{"formula": "polar o-phase (Pca21) HfO₂ (101) film with 6 layers of metal ions and vacuum on both sides", "case": "P along [001], double-sided H₂O adsorption (3 per face) with 1 H⁺ removed at P+ and re-adsorbed at P−, all per 36 Å² cell", "xc": "LDA on r2SCAN+rVV10 geometries", "remark": "not checked against measurements; sensitive to the arrangement of H", "vacuum level offset ΔE_vac (positive polar face minus negative polar face) [eV]": -0.24}
{"formula": "polar o-phase (Pca21) Hf₀.₅Zr₀.₅O₂ (001) film with 6 layers of metal ions and vacuum on both sides", "case": "polar c axis, alternating Hf and Zr planes, 1×2 supercell, 1 OH⁻ adsorbed on the positive surface and 1 H⁺ on the negative surface per 53 Å² cell", "xc": "PBEsol on r2SCAN+rVV10 geometries", "remark": "not checked against measurements; sensitive to the arrangement of H", "vacuum level offset ΔE_vac (positive polar face minus negative polar face) [eV]": 0.99}
{"formula": "a free-standing (101) film of 4 cation layers cut from polar orthorhombic (Pca21) ZrO2", "case": "polar axis c, with 3 H2O taken up on each face and 1 × (H⁺ taken off on the positive face and H⁺ added on the negative face) per 37 Å² cell", "xc": "r2SCAN on r2SCAN+rVV10 geometries", "remark": "not checked against measurements; sensitive to the arrangement of H", "vacuum level offset ΔE_vac (positive polar face minus negative polar face) [eV]": -0.36}